formula, case, functional, remark, result
CFC(O)O/Ir(100), -, rev-vdW-DF2, -, net Bader charge on the adsorbate -0.80 e; work function change on adsorption (one adsorbate per 1.19 nm²) 0.53 eV; highest harmonic wavenumber of the adsorbate 1753 cm-1
CN on Al/Co-terminated CoAl(110) in the presence of preadsorbed iodine (3.3 × 10¹⁴ atoms/cm²), 0.91 nm² cell, rev-vdW-DF2, -, net Bader charge on the adsorbate -1.09 e; work function change on adsorption 0.14 eV; highest harmonic wavenumber of the adsorbate 1705 cm-1
CH3 at Si-terminated MoSi2(112) (tetragonal polymorph) precovered by 2.4 (CH3)3CN per nm², 1.65 nm² cell, rev-vdW-DF2, -, net Bader charge on the adsorbate -0.65 e; work function change on adsorption -0.03 eV; highest harmonic wavenumber of the adsorbate 3053 cm-1
OH on clean amorphous Al2O3, "coverage 0.90 per nm², intact", r²SCAN+rVV10, "one small patch, and a learned potential made the glass; a bond of the surface opens", net Bader charge on the adsorbate -0.87 e; vacuum level shift on adsorption -0.52 eV; magnitude of the adsorbate's Hirshfeld spin moment 0.00 μB
Co(tmeda)Cl2 adsorbed on Co/Si-terminated CoSi(100) precovered with 6.4 Cl per nm², "1.56 nm² cell, tmeda: tetramethylethylenediamine", rev-vdW-DF2, -, net Bader charge on the adsorbate 0.25 e; work function change on adsorption -1.91 eV; highest harmonic wavenumber of the adsorbate 3060 cm-1
Ti(C6H6)2 adsorbed on the I-precovered Si-terminated C54-TiSi2(111) surface (5.5 I/nm²), 1.82 nm² cell, rev-vdW-DF2, -, net Bader charge on the adsorbate 0.91 e; work function change on adsorption -1.53 eV; highest harmonic wavenumber of the adsorbate 3128 cm-1
CCHCHCHCCHCHC adsorbed on Rh(111) precovered with 6.0 O per nm², 1.01 nm² cell, rev-vdW-DF2, "the layer rearranges into a higher form than its reference, and a lower one may exist", net Bader charge on the adsorbate -0.48 e
"Si(OEt)4 adsorbed on bare TiN(111), ending in Ti", "coverage 0.68 per nm², intact", r²SCAN+rVV10, "the slab's magnetism is unchecked; the slab's magnetism is probably much exaggerated; at best metastable, as a reacted form is lower in r2SCAN+rVV10", net Bader charge on the adsorbate -1.11 e; work function change on adsorption -1.38 eV; magnitude of the adsorbate's Hirshfeld spin moment 0.49 μB
SiH2CH3 adsorbed on Ni/Si-terminated NiSi(111) precovered with 1.7 CH2CHCH2 per nm², 1.16 nm² cell, rev-vdW-DF2, -, net Bader charge on the adsorbate 0.04 e; work function change on adsorption -0.03 eV; highest harmonic wavenumber of the adsorbate 3017 cm-1
Si2H6 adsorbed on Ru(0001) precovered with 5.9 Cl per nm², 1.02 nm² cell, rev-vdW-DF2, an adsorbate has partly split; it may split as it lands, net Bader charge on the adsorbate 0.58 e; work function change on adsorption 0.27 eV; highest harmonic wavenumber of the adsorbate 2167 cm-1
atomic H adsorbed on Al-terminated θ-CuAl2(001) precovered with 2.2 hfac per nm², "1.83 nm² cell, hfac: hexafluoroacetylacetonate", rev-vdW-DF2, the layer rearranges into a lower form than its reference; the search may have missed a lower arrangement of the layer, net Bader charge on the adsorbate -0.81 e; work function change on adsorption 0.02 eV; highest harmonic wavenumber of the adsorbate 1505 cm-1
"atomically adsorbed oxygen on C-covered Mo3Si(110) (Si-terminated, initial C coverage 11.1 per nm²)", 1.35 nm² cell, rev-vdW-DF2, the surface itself rearranges; the layer rearranges into a lower form than its reference; may include a further rebuilding of the surface, net Bader charge on the adsorbate -1.38 e; work function change on adsorption 0.02 eV; highest harmonic wavenumber of the adsorbate 652 cm-1